crystal, space group, system, method, remark, result
gallium monoarsenide, "F-43m, No. 216", "S_As at the (111) intrinsic stacking fault, q = +1", r2SCAN (VASP), -, QTAIM charge of S in the site adjacent to the fault plane -0.9 e; closest sulfur–gallium contact at the position nearest the plane of the fault 2.490 Å; off-center displacement of S at the site closest to the fault plane 0.00 Å; Bader charge of S far from the fault -0.9 e; smallest sulfur–gallium separation well away from the fault 2.490 Å; S off-site displacement (far from the fault plane) 0.00 Å
gaseous TiF4, -, name: titanium tetrafluoride, ωB97M-V//ωB97X-D3(BJ), -, "energy change of the cation on relaxation from the neutral geometry -0.93 eV; ΔE_relax (anion, neutral geometry → anion geometry) -1.01 eV"
barium titanium oxide, "P4mm, No. 99", "tetragonal perovskite structure, in tension along [001], other stresses relaxed", r²SCAN, "in r2SCAN the structure is unstable, or nearly so, even before it's strained; the structure may change to another form before the highest stress", transverse strain ε_⊥ orthogonal to [100] and the load under an applied tensile strain of 12.5% -2.4 %; transverse strain ε_⊥ orthogonal to [100] and the load under an applied tensile strain of 15% -2.8 %; transverse strain ε_⊥ orthogonal to [100] and the load under an applied tensile strain of 17.5% -3.3 %; transverse strain ε_⊥ orthogonal to [100] and the load under an applied tensile strain of 20% -3.7 %; transverse strain ε_⊥ orthogonal to [100] and the load under an applied tensile strain of 22.5% -4.2 %; transverse strain ε_⊥ orthogonal to [100] and the load under an applied tensile strain of 25% -4.6 %
"indium gallium oxide (amorphous, 1 In per 2 Ga)", -, "O atom (bonded to 2 In and 2 Ga; 2.89 Å from the defect) at an O vacancy (charge 0; the missing O was bonded to 2 In and 2 Ga; nearest metals Ga at 1.5 Å, In at 1.9 Å, In at 2.3 Å, Ga at 2.5 Å and Ga at 3.4 Å)", r²SCAN, not checked against measurements; a learned potential made the glass; with the core hole its sign may differ, "O 1s binding energy shift in the initial-state approximation, relative to the O mean in the pristine film -0.17 eV; initial-state chemical shift of the O 1s XPS binding energy from the same atom's defect-free value -0.01 eV"
AlBrCl2 adsorbed on Al3Sc(111) exposing both Al and Sc atoms, -, -, detailed balance with unit sticking on r2SCAN+rVV10//rev-vdW-DF2, the same calculation in rev-vdW-DF2 missed its lab check on binding energies, log10 k_des (s⁻¹) at 200 °C -4.2; log10 k_des (s⁻¹) at 300 °C -0.7; log10 k_des (s⁻¹) at 400 °C 1.8
amorphous form of InGaZnO4, -, "O atom (bonded to 3 In and 1 Zn; 2.73 Å from the defect) at interstitial H (charge +1; as a hydroxyl; nearest metals Ga at 2.4 Å, Ga at 2.5 Å, In at 2.5 Å, In at 2.6 Å and Zn at 3.3 Å)", r²SCAN, "such values missed their lab check; a learned potential made the glass; the sign means little, as η is near 1", ¹⁷O quadrupole coupling constant (C_Q) 1.83 MHz; asymmetry parameter of the nuclear quadrupole interaction 0.93
Ta(CH3)(NH)Cl2 on N-terminated ε-TaN(10-11), -, -, rev-vdW-DF2, "some starts fell apart, so it may be short-lived", Bader net charge Q_ads -0.78 e; adsorption-induced work function shift Δφ for a surface area of 1.12 nm² per adsorbate 0.65 eV; highest harmonic vibrational frequency of the adsorbate 3334 1/cm
an isolated pair of neutral Ca and Cd atoms, -, "lowest electronic state found, classical scattering by the repulsive part of the potential, by centre-of-mass energy", scalar-relativistic Hartree-Fock, not checked against measurements, σ_m at 100 eV 4.44 Å²; σ_m at 300 eV 2.60 Å²; σ_m at 1000 eV 1.39 Å²; σ_m at 3000 eV 0.694 Å²
amorphous Al2O3 with 7.2 OH/nm², -, "reaction O-H* + AlMe2(OiPr) → O-AlMe2* + iPrOH (AlMe2(OiPr) = isopropoxodimethylaluminium) at a full inhibitor layer of aniline (bound by aniline + OH* → C6H6N* + H2O; 4.5 per nm²), surface cell area 1.11 nm², p = 10 Pa", transition-state theory on ωB97M-V//r2SCAN+rVV10, not checked against measurements; a higher saddle may lie on the way; one patch of a glass that a learned potential made; the slab has a lower form; with estimated vibrations, "log10(r_net / s⁻¹) per site at 150 °C, competing reactions neglected -26.2; log10(r_net / s⁻¹) per site at 250 °C, competing reactions neglected -21.7; log10(r_net / s⁻¹) per site at 350 °C, competing reactions neglected -18.6"
clean TiSi2(001) with the C54 structure, -, "reaction MoO2Cl2 → MoO2Cl* + Cl* at a full inhibitor layer of (dimethylamino)trimethylsilane (bound by SiMe3(NMe2) → SiC3H9* + C2H6N*; 1.3 per nm²), less one molecule per cell,, 1.57 nm² of surface per supercell", r2SCAN+rVV10, not checked against measurements; the slab has a lower form, reaction energy from the separated reactants to the adsorbed products -5.14 eV
bare Co(0001), -, "reaction [C2H3O2]* + Ru(EtCp)2 → EtCp* + [C2H3O2]Ru(EtCp)* (Ru(EtCp)2 = bis(ethylcyclopentadienyl)ruthenium) at a full inhibitor layer of acetic acid (bound by AcOH → C2H3O2* + ½ H2; 6.8 per nm²), 1.47 nm² cell, gas at 10 Pa", transition-state theory on rev-vdW-DF2//r2SCAN+rVV10, "not checked against measurements; a surface atom is drawn up, over an unknown barrier; from a constrained structure, not a true saddle; with estimated vibrations", log10 of the rate constant from the adsorbed state in s⁻¹ at 250 °C -48.4
the reaction HCHO* → HCO* + H* on Co/Si-terminated CoSi(100), -, -, rev-vdW-DF2, -, "r(C···H) of the scissile bond in the transition structure 1.80 Å; ν_imag of the transition state (magnitude, slab frozen) 376 1/cm; Bader charge on the adsorbate in the transition state (net) -0.81 e; ΔZPE‡ (forward) -0.10 eV"
substitutional In on one Si site 1.5 Å below the Si-terminated IrSi(011) surface, -, c > a > b cell setting, BEEF-vdW on rescaled rev-vdW-DF2 geometries, "the same calculation in rev-vdW-DF2 missed its lab check on pure metals; metastable, as the impurity lies lower away from the site", "substitutional incorporation energy (In source: gaseous InH3 minus 3/2 H2, Si sink: crystalline Si) 0.30 eV"
gas-phase reaction AlHI2 → AlHI + I, -, -, a collision-limit estimate on ωB97M(2)//PBE0-D3(BJ) with Lindemann falloff, not checked against measurements, "common logarithm of an upper bound to k in s⁻¹ at 300 °C, N2 bath gas at 100 Pa -18.2"
amorphous SiO2 with 4.1 OH per nm², -, "reaction [C6H4N3]* + Ru(EtCp)2 → EtCp* + [C6H4N3]Ru(EtCp) (Ru(EtCp)2 = bis(ethylcyclopentadienyl)ruthenium) at a full inhibitor layer of benzotriazole (bound by benzotriazole + OH* → C6H4N3* + H2O; 2.1 per nm²), 1.45 nm² cell", ωB97M-V//r2SCAN+rVV10, "not checked against measurements; a higher saddle may lie on the way; from a constrained structure, not a true saddle; one patch of a glass that a learned potential made; the slab has a lower form", energy of the transition state with respect to the separated reactants 3.46 eV; activation barrier from the adsorbed state 4.66 eV
bare GaN (10-10) substrate, -, "O atom (in Cl2MoO2; bonded to Mo) of reacted MoO2Cl2 (split into ClMoO2 (on Ga and N) and Cl (on Ga)), surface concentration Γ = 1.01 nm⁻²", HSE06 ΔSCF on r2SCAN+rVV10 geometries, "not checked against measurements; other products may be lower; less sure, as electrons probably drifted into a level that the hole pulls down", O 1s binding energy minus that of O bonded to Mo in gaseous MoO2Cl2 -2.28 eV
pristine m-HfO2(001), -, "ordered monolayer of the sulfonic acid C18H38O3S (R-SO3H → RSO3* + H*, R = octadecyl, H* on a surface anion)", rev-vdW-DF2, "not checked against measurements; a small difference, which magnifies errors; at one density or more, includes a rearrangement of the surface", "reaction energy ΔE_r per molecule inserted into the monolayer (from 2.53 to 3.79 molecules/nm², negative if downhill) -4.3 eV"
polar orthorhombic (Pca21) ZrO2 with Er on 6.25% of the cation sites and compensating vacancies on 1.56% of the O sites, -, "(001) film at 0% biaxial strain, one quasi-random Zr30Er2O63 cell, single domain, axis 1 the long one and 3 along the polarization as counted from fluorite", r2SCAN+rVV10, -, e33 (clamped-ion) 0.61 C m⁻²; ion-relaxation contribution to e33 -2.10 C m⁻²; clamped-ion elastic modulus C33 417 GPa
"Pca2₁ ZrO2 with 6.25% Sc on cation sites, compensated by vacancies on 1.56% of O sites", -, "0% biaxially strained (111) film, disorder represented by a single Zr30Sc2O63 SQS, concerted polarization flip via Pbcm as the oxygens pass between cations from one side of their plane to the other", r²SCAN, the same calculation in r2SCAN+rVV10 missed its lab check; real films switch at far lower fields, "intrinsic E_c from the steepest slope of the path (forward) 15.8 MV/cm; intrinsic switching field from the maximum slope of the energy path, backward 15.2 MV/cm"
gaseous HfCp2(NH2), -, name: amidobis(cyclopentadienyl)hafnium, ωB97X-D3(BJ), -, distance from the Hf centre to the nearest ligand C atom 2.467 Å; center-to-ligand d_max(Hf–C) 2.506 Å; hafnium–nitrogen distance 2.066 Å; ∠Cp–Hf–Cp 140 deg; Cp–Hf–N bond angle 110 deg
an isolated pair of neutral C and P atoms, -, "lowest electronic state found, classical scattering by the repulsive part of the potential, P striking C at rest, by laboratory energy", scalar-relativistic r2SCAN, not checked against measurements, nuclear stopping power per unit atomic number density at 358 eV 276 eV Å²; nuclear stopping power per unit atomic number density at 1074 eV 411 eV Å²; nuclear stopping power per unit atomic number density at 3579 eV 564 eV Å²; nuclear stopping power per unit atomic number density at 10736 eV 625 eV Å²
gas-phase reaction Ru(C6H6) + Si(OH)(NH2)3 → RuH(OSi(NH2)3)(C6H6), -, second reactant: a molecular model of a silanol on nitride; surface modeled: silicon nitride, transition-state theory with Eckart tunneling on ωB97M-V//ωB97X-D3(BJ) (ωB97X-V for some structures), "not checked against measurements; another of the model's groups binds in the highest saddle, which may lie too low; needs a change of spin, so may be far slower; overstated, as the saddle lies below the reactants", "log10 k (k in cm³ molecule⁻¹ s⁻¹, 100 °C, singlet path, high-pressure limit) -9.6; log10 k (k in cm³ molecule⁻¹ s⁻¹, 200 °C, singlet path, high-pressure limit) -9.7; log10 k (k in cm³ molecule⁻¹ s⁻¹, 300 °C, singlet path, high-pressure limit) -10.6; log10 k (k in cm³ molecule⁻¹ s⁻¹, 400 °C, singlet path, high-pressure limit) -11.4"
phosphosilicate glass with one P to eight Si (modelled as Si32P4O74), -, "one NH3 molecule, at one cell's bottleneck, in a ring of 8 Si and 8 O atoms, centred 1.89 Å from the nearest atom of the undisturbed glass, closest contact H to O 1.95 Å", r2SCAN+rVV10, not checked against measurements; the glass is a bond-switching model; a lower path may be missing, "permeation activation energy E_P (maximum along the most favorable pathway through the glass, measured from the free gas) 0.51 eV; migration barrier from the lowest-energy site to the highest saddle point on the most favorable path through the glass 1.29 eV; zero-point contribution to the permeation barrier 0.14 eV"
4H-carborundum, -, "Si-site B, 4H, hex. Si site, net charge -1, 1E+20 defects/cc, excl. free-carrier scattering", HSE06 (partly with r2SCAN force constants) + T-matrix and Boltzmann transport, the same calculation in r2SCAN missed its lab check on dopants that give free carriers, ⟨τ_ph-def⁻¹⟩ at 2 THz (mass difference only) 0.026 ns⁻¹; ⟨τ_ph-def⁻¹⟩ at 3 THz (mass difference only) 0.13 ns⁻¹; ⟨τ_ph-def⁻¹⟩ at 4 THz (mass difference only) 0.41 ns⁻¹; ⟨τ_ph-def⁻¹⟩ at 6 THz (mass difference only) 2.2 ns⁻¹; ⟨τ_ph-def⁻¹⟩ at 8 THz (mass difference only) 8.2 ns⁻¹; ⟨τ_ph-def⁻¹⟩ at 12 THz (mass difference only) 58 ns⁻¹
bare TiN (100) substrate, -, "surface Ti atom (bonded to 5 N, and to N of the adsorbate; level with the adsorbate-free surface's top heavy atom; one of 2 alike) beside the adsorbed product of the step HfCp(NMe2)3 → Hf(C5H5)(NMe2)2* + NMe2*, surface concentration Γ = 0.86 nm⁻²", r2SCAN on r2SCAN+rVV10 geometries, the program warned about the relaxation's electronic state; the product may have lower forms, "Bader effective charge of titanium in the ground state 1.80 e; net Bader charge of the core-ionized titanium atom, core-hole charge included 1.43 e; range (max − min) of Ti 2p3/2 shifts over like atoms in the initial-state approximation 0.09 eV"
an O vacancy near the interface of Hf0.5Zr0.5O2/SiO2 on Si(001), -, "0.1 Å into the amorphous Hf0.5Zr0.5O2 from interface 3, the second interface of SiO2 with Hf0.5Zr0.5O2, at a site bonded to 1 Si + 1 Zr", HISS, one site in one model; a lower structure may be missing; the same calculation in HSE06 missed its lab check, effective correlation energy U_eff at charge state +1 -1.60 eV
gaseous TiCl(OMe)⁻, -, "doublet, anion of: chloro(methoxo)titanium", ωB97X-D3(BJ), -, stockholder (Hirshfeld) charge on Ti -0.21 e; stockholder (Hirshfeld) charge on Cl -0.41 e; q_Hirshfeld(OMe) -0.38 e; integrated spin density on the Ti atom (Hirshfeld partitioning) 1.02; integrated spin density on the Cl atom (Hirshfeld partitioning) 0.00; Hirshfeld spin density on the methoxy group -0.01
tantalum disilicide, "P6222, No. 180", "Mo diffusion via vacancies, Ta-substitutional, in a pair with V_Ta, rich limits at Δμ_i = 0 or zero vacancy formation energy, whichever is reached first, without other compounds", optB86b-vdW on r2SCAN geometries, the same calculation in r2SCAN missed its lab check; an upper bound; a lower path may be missing; diffusion in real samples may be far faster, "activation energy of diffusion with equilibrium vacancies, Ta-rich 8.46 eV; activation energy of diffusion with equilibrium vacancies, Si-rich 7.10 eV"
an isolated pair of neutral K and In atoms, -, "lowest electronic state found, head-on collision, by centre-of-mass energy", scalar-relativistic LDA, not checked against measurements, closest-approach distance at 1000 eV 0.593 Å; closest-approach distance at 3000 eV 0.4021 Å
wurtzite ZnO doped with 16.7% Mg on the cation sites, -, "film orientation (0001), +1% biaxial strain, single quasi-random Zn40Mg8O48 supercell, mono-domain", r²SCAN, not checked against measurements, second-order elastic constant C11 205 GPa; second-order elastic constant C12 119 GPa; second-order elastic constant C13 106 GPa; second-order elastic constant C33 188 GPa; second-order elastic constant C44 43 GPa
gaseous Ru(EtCp), -, name: (ethylcyclopentadienyl)ruthenium, ωB97M-V without VV10//ωB97X-D3(BJ), not checked against measurements, mean static electronic polarisability 17.5 Å³
"indium gallium oxide (amorphous, 1 In per 1 Ga)", -, "O atom (neighbours Ga at 1.84 Å (which has 4 O), In at 2.03 Å (5 O), In at 2.21 Å (6 O)), quench 2, defect-free, rearranged to lower energy, 1 eV broadening, energies calibrated to expt. ZnO peak", r2SCAN with half a core hole, not checked against measurements; a learned potential made the glass, "O K-edge XANES peak height (absolute cross section, peak 1 of 3) 1.13 Mb; oxygen K-edge photoabsorption cross section at peak 2 of 3 1.03 Mb; O K-edge XAS peak height (absolute cross section, 3rd of 3 peaks) 0.51 Mb"